Calculated properties

- C2BiO3 in C2/m, -2.4% biaxial strain in the (100) plane: MACE-MPA-0+D3(BJ) (machine-learned potential) volume 14.1 Å³/atom
- tetragonal SrMgAg$_{5}$ in I-4m2, tetragonal, +0.75% uniaxial strain along [001]: HSE06 volume 21.4 Å³/atom